Simulation summary

## Mo2TiSe3Te3 (Cm)
r2SCAN+rVV10 results
density: 6.649 g/cm³
mean distance to the nearest neighbour: 2.565 Å
lattice constant a: 14.42 Å
lattice constant b: 3.485 Å
lattice constant c: 9.118 Å
β of the conventional cell: 110.5 °

## Tb6FeBi2 (P-62m)
PBEsol results
remark: doubtful
density: 9.930 g/cm³
mean distance to the nearest neighbour: 3.042 Å
lattice constant a: 8.208 Å
lattice constant c: 4.091 Å
mean distance from the Tb site to its first shell of neighbours: 3.318 Å

## CaFeIrGe2 (I-4m2)
PBEsol results
density: 8.501 g/cm³
mean distance to the nearest neighbour: 2.545 Å
lattice constant a: 4.062 Å
lattice constant c: 10.26 Å
mean distance from the Fe site to its 4 nearest neighbours: 2.394 Å

## CuAlS2 (P63/mmc)
HSE06 results
density: 3.452 g/cm³
mean distance to the nearest neighbour: 2.216 Å
lattice constant a: 3.540 Å
lattice constant c: 13.71 Å
mean distance from the S site to its 4 nearest neighbours: 2.345 Å
experiment: CuAlS2 (I-42d): density 3.45 g/cm³

## D03 Fe3Ge, -1% biaxial strain parallel to (110)
PBEsol results
density: 9.032 g/cm³
mean distance to the nearest neighbour: 2.415 Å
shortest distance from Ge to its first shell of neighbours: 2.415 Å
longest distance from Ge to its first shell of neighbours: 2.444 Å
strain normal to the (110) plane: 0.763 %

## TiNbAl6 (Cmmm)
r2SCAN results
density: 3.998 g/cm³
mean distance to the nearest neighbour: 2.697 Å
lattice constant a: 5.411 Å
lattice constant b: 16.24 Å
lattice constant c: 8.586 Å
mean distance from the Ti site to its 12 nearest neighbours: 2.813 Å

## Cd2Hg3S3Se2 (R-3m)
r2SCAN results
density: 8.178 g/cm³
mean distance to the nearest neighbour: 2.774 Å
lattice constant a: 3.954 Å
lattice constant c: 48.63 Å
mean distance from the Hg site to its 6 nearest neighbours: 2.810 Å

## Mn2IrCo2PdGa2 (Pmmm)
r2SCAN results
density: 10.52 g/cm³
mean distance to the nearest neighbour: 2.562 Å